First-principles data

Ag4PbSiS6 in No. 8 was studied in MACE-MPA-0 (machine-learned potential), where its energy of formation equals -0.23 eV/atom.